Rh2NiIn3(10-10) [P-3m1], 3.9 Å thin film; r2SCAN; surface energy σ 1.3 J m⁻²
SrRhAuGa2 [Cmme], Pd substituting for Rh, 1 in 6; HSEsol; density of states N(E) averaged over approximately E_F ± 0.4 eV 0.327 states/eV per atom
NiTi(001) [P2_1/m], 18.6 Å thin film; PBEsol; density of states N(E) averaged over approximately E_F ± 0.2 eV 0.782 states/eV per atom
Li5CuO4 [P-1]; HISS; theoretical E_g (direct) 3.529 eV; hole effective mass (harmonic mean over directions) 1.619 m_e
MgLa2PtO6 [P21/c]; MACE-MPA-0 (machine-learned potential); heat of formation -2.6 eV per atom
Ba2VSe4 [P2_1/m]; vdW-DF2; magnetization M 0.1 Bohr magnetons per atom
Hf3MnIr2(110) [P4/mmm], 9.2 Å thin film; PBEsol; density of states N(E) averaged over approximately E_F ± 0.2 eV 0.621 states/eV per atom; spin polarisation of the electronic states near the Fermi level -42.31 %; largest local spin magnetic moment μ_spin 2.269 Bohr magnetons
MgPbSe2 [R3m], (11-20) surface, 10.0 Å film; PBEsol; theoretical E_g (direct) 1.544 eV
TaCrAlC [P63mc], (10-10) surface, 12.9 Å film; PBEsol; magnetization M 0.1 Bohr magnetons per atom
TiRh3 [Pm-3m], Mo substituting for Rh, 1 in 24; r2SCAN; lattice constant a 3.831 Å; average bond length at the dopant site (12 nearest neighbors) 2.731 Å; relative change in mean atomic volume 0.812 %
Sn4S3Se4Te [Pm], neutral S-on-Se antisite (site 2 of 4), 24-atom cell; HSE06+D3(BJ); theoretical largest eigenvalue gap in the neighborhood of the Fermi level 0.336 eV; theoretical electronic gap between occupied and empty levels 0.336 eV
MgCd3Zn2Se6 [P3m1], neutral Se vacancy (site 3 of 6), 48-atom cell, from the pure elements; r2SCAN; ΔE_f 3.0 eV
Nb14MoIn [P4/mmm], neutral H interstitial, 32-atom cell; HSE06; density of states N(E) averaged over approximately E_F ± 0.4 eV 0.823 states/eV per atom
InSb3Te6 [Pm]; r2SCAN+D4 (remark: doubtful: it includes the strain energy of another functional's geometry); mixing energy relative to In2Te3 and Sb2Te3 in the R-3m structure -3.030 meV atom⁻¹
Au2Al [I4_1/amd], neutral Au antisite on the Al site, gold-rich, 30 atoms/cell; r2SCAN; ΔE_f 0.2 eV
Y5Ge3C [P6_3/mcm], As substituting for Ge, 1 out of 12; PET-MAD-S 1.6 (machine-learned potential); ΔE_sub -1.3 eV
Ba4SnS5 [I4/m]; PBEsol; photon energy at which the absorption coefficient reaches 10 μm⁻¹ 1.675 eV; n(589 nm) 2.632; n(193 nm) 1.956; imaginary refractive index (193 nm) 1.635
Pt3Ni [Pmmm]; LDA; magnetization M 0.3 Bohr magnetons per atom
Ru3Ga2Al [Cmmm]; PET-OMAD-S (machine-learned potential); isotropic shear modulus μ (Hill approximation) 93.39 GPa; Hill-averaged Young's modulus 243.6 GPa; ν (Hill average) 0.304; longitudinal sound velocity v_l (polycrystalline) 5.820 km/s; polycrystalline transverse sound velocity 3.088 km/s; θ_D from elastic constants 433.9 K
Rh3CuZn2, (010) slab, approx. thickness: 13 Å, orientation: {110} (parent cubic basis), substitution: Au for outermost Cu; HSEsol; density of states N(E) averaged over approximately E_F ± 0.2 eV 0.649 states/eV per atom
Ca2Cu4ZnGe3 [P-4m2], neutral Ge antisite on the Ca site, supercell size: 30 atoms; HSE06; density of states N(E) averaged over approximately E_F ± 0.4 eV 0.321 states/eV per atom
Ru5Pt3 [Cmm2], neutral Ru vacancy (next to 5 Pt and 7 Ru), ruthenium-rich, 32 atoms/cell; PET-MAD-S 1.6 (machine-learned potential); ΔE_f 1.3 eV
Sn8Si7C [Cm], In substituting for Sn (site 2 of 8), 1 out of 24; SCAN+rVV10 (remark: doubtful: it includes the strain energy of another functional's geometry); ΔE_sub 0.2 eV
3R-ScAgO2(11-20), 4.8 Å thin film; optB88-vdW; ionisation energy 4.9 eV
AgCuCdSiTe4 [I-4], Bi substituting for Si, 1 in 5; PBEsol+D3 (remark: doubtful); total magnetic moment per cell 0.104 Bohr magnetons; largest local spin magnetic moment μ_spin 0.007 Bohr magnetons
LaLu3Al4O12 [Im-3m]; PBEsol; theoretical energy gap 3.1 eV
Pd4In3 [R-3], Al substituting for In, 1 out of 12; PET-OMat-S (machine-learned potential); ΔE_sub -0.8 eV
tetragonal Fe2B; r2SCAN; theoretical energy gap 0.0 eV [expt.: band gap = 0 eV (a metal, no gap)]
V3Pd4 [P6/mmm], neutral vanadium antisite on the Pd site (14-fold site), palladium-rich, 28 atoms/cell; SevenNet-0 (machine-learned potential); ΔE_f 0.7 eV
AuAsO4 [I-4], (100) surface, 6.0 Å film; PBEsol; surface energy σ 0.3 J m⁻²
hexagonal delafossite ScCuO2, Fe substituting for Sc, 1 out of 8; r2SCAN; total magnetic moment per cell 5 Bohr magnetons; largest local spin magnetic moment μ_spin 4.040 Bohr magnetons
MgSc2InN [P4/mmm]; r2SCAN+D3(BJ); density of states N(E) averaged over approximately E_F ± 0.4 eV 0.195 states/eV per atom